Calculated properties

## 4H-SiC (P63mc), Be on Si's site next to Sc on Si's site, 4H polytype, charge -1, on the Si site with 4 C at 1.88 to 1.89 Å, atom: Sc with 5 C at 2.10 to 2.91 Å, part of the defect
PBEsol ΔSCF on r2SCAN geometries results
remark: such values missed their lab check, which had only other elements; HSE06 may give another structure
Sc 2p XPS chemical shift vs. Sc on the Si site (q = -1): 0.69 eV